Calculated properties

Mn3Cu4Ge2 (space group P-62m); r2SCAN + spin-orbit coupling; orbital moments (spins along c, Mn): 0.010 μB; orbital moments (spins along a, Mn): 0.012 μB
BaCaZnSb2 (space group Cmc21); r2SCAN+rVV10 and r2SCAN; hole polaron mass: 0.39 m_e
GeSi3O8 (space group P3_221, #154), Al_Ge defect, growth conditions most conducive to defect formation; r2SCAN with HSE06 band edges (remark: further charges may be stable); formation energy with Fermi level at valence band top (charge 0): 1.58 eV; formation energy with Fermi level at valence band top (charge -1): 4.04 eV
MgTiNiIr (space group F-43m); DFT-r2SCAN; bulk over shear modulus: 3.42; transverse sound speed: 2.27 km/s; mean sound speed: 2.56 km/s; Debye temperature: 316 K